Calculated properties

Formula & System & Method & Remark & Result \\
\hline
Si0.5Ge0.5(100) 2×1 with a single Cl bonded to each dimer atom & etch step (*Ge)2GeCl2 → the surface without it + GeCl2(g) (GeCl2 leaving; once the site has reacted with 1 Cl2), at a site where one Ge atom starts bonded to Cl at 2.14, Cl at 2.25, Ge at 2.43, Ge at 2.53 Å, 1.22 nm² cell & r²SCAN+rVV10 & includes the strain of a crowded layer; one random arrangement of the alloy & zero-point energy correction to the activation barrier, measured from the initial state of the path -0.04 eV; ZPE correction to the reaction energy with products fully separated -0.07 eV \\
SiO2(101) (α-cristobalite) with a surface hydroxyl density of 4.9 nm⁻² in the form of single silanols & etch step (*CH2)2(*O)SiF + H(g) → (*CH2)(*O)SiF• + *CH3 (H• breaking the Si-C back bond, from the C side; CH2 in place of two of the site's O neighbours), 1.63 nm² cell & r²SCAN+rVV10 & - & zero-point vibrational energy correction to the barrier from the adsorbed state 0.06 eV; zero-point vibrational energy correction to the TS energy, with separated reactants as the zero of energy 0.09 eV; ZPVE correction to the adsorption energy before reaction 0.03 eV \\
Si(100)-(2×1), with one Cl on each dimer atom & etch step (*O)2(*SiCl)SiCl + HCl(g) → (*O)2SiCl2 + *SiHCl (HCl breaking the Si-Si dimer bond; O inserted in two of its back bonds), 1.18 nm² cell & r²SCAN+rVV10 & - & zero-point vibrational energy correction to the barrier from the adsorbed state -0.04 eV; zero-point vibrational energy correction to the TS energy, with separated reactants as the zero of energy -0.02 eV; ZPVE correction to the adsorption energy before reaction 0.02 eV; zero-point contribution to the reaction energy, referenced to the separated reactants and taken to the product 0.09 eV \\